Calculated properties

1. tetragonal HfO2:S (P42/nmc), 6.25% anion-site substitution, Hf32O60S4 cell at its equilibrium lattice parameters: r2SCAN+rVV10 (remark: the tetragonal cell is distorted, and is tetragonal only on average) volumetric mass density 10.105 g cm⁻³, effective polar-mode frequency 243 cm-1
2. solid Ga2(C7H16NO2)2(Me)4 (C7H16NO2 has SMILES COCCNCC(C)(C)[O-]), molecular solid, P-1, 2 f.u. per primitive cell, assumed isostructural with the aluminum analogue: rev-vdW-DF2 mass per unit volume 1.351 g cm⁻³
3. solid C3H6AsN (SMILES C[As](C)C#N), molecular crystal, space group P-1, 2 formula units per primitive cell: rev-vdW-DF2 mass per unit volume 1.798 g cm⁻³
4. solid Fe2(C3H6Se2)(CO)6 (C3H6Se2 has SMILES [Se-]CCC[Se-]), molecular crystal, space group P21, 2 formula units per primitive cell, an ordered model of a disordered crystal: rev-vdW-DF2 mass per unit volume 2.328 g cm⁻³, unique-axis lattice constant 13.202 Å, lowest optical phonon frequency at Γ 20 cm-1